Simulation summary

the ordered Na1.5Li1.5Bi(11-20) surface [P-6m2] (5.2 Å thick layer) was studied in PET-OMAD-S+D3(BJ) (machine-learned potential), where its surface energy equals 0.55 J/m².
A neutral Ag vacancy (next to 1 S and 5 Se) in Ag4Bi4Se7S [R3m] (32-atom cell, from the pure elements) was studied in PET-MAD-S 1.6 (machine-learned potential), where its formation energy equals 0.02 eV.
Within PBE, the Al5 In1(010) surface [C2/m] (13.6 Å thick layer) (remark: doubtful) is found to have a density of states within about 0.2 eV of the Fermi level of 0.481 states/eV per atom.
C2 Cr1 Ti1 [R-3m] was studied in LDA, where its density of states within about 0.4 eV of the Fermi level equals 0.621 states/eV per atom.